Calculated properties

Formula  Space group  Method  Computed smallest valence-to-conduction band gap at the same k-point [eV]
orthorhombic K2PtSe2  Immm  DD-PBE0  2.829